Computed values

crystal & functional & result \\
\hline
a (31-40) grain boundary in Ru with O in hole 1 and O in hole 2 & r2SCAN & energy of segregation per defect -1.65 eV; interfacial energy of the grain boundary 0.67 J/m^2; GB excess volume 0.661 Å \\
O adlayer on a monolayer Tc film on Pd(111) under an imposed strain of -3% & r2SCAN (four layers) & E_ads(O) at 1/4 ML -3.71 eV; out-of-plane O vibration frequency at 1/4 monolayer 512 1/cm \\